Calculated properties

Task: estimate the DFT-r2SCAN result for B2EuF4O2 in No. 1 (remark: the magnetic order is undecided).
Answer: magnetic moment 0.78 μB per atom

Q: What does DFT-r2SCAN give for Mn4NNa4P3 in No. 99?
A: The magnetic moment is 0.00 μB per atom.

Task: estimate the DFT-r2SCAN result for AsPd2 in No. 194.
Answer: magnetic moment 0.00 μB per atom

Q: What does DFT-r2SCAN give for Cd4KPt2 in No. 123?
A: The magnetic moment is 0.00 μB per atom.

Task: estimate the DFT-HSE06 result for O2Te in No. 114.
Answer: magnetic moment 0.00 μB per atom

Task: estimate the DFT-PBE result for GaRu2Sc in No. 225.
Answer: magnetic moment 0.00 μB per atom

Q: What does r²SCAN+rVV10 give for La2Nd3Ta5O20 in Cmc21 (remark: 4f moments left out)?
A: The magnetic moment is 0.00 μB per atom.

Task: estimate the r²SCAN+rVV10 result for CsI3Pb in No. 11.
Answer: magnetic moment 0.00 μB per atom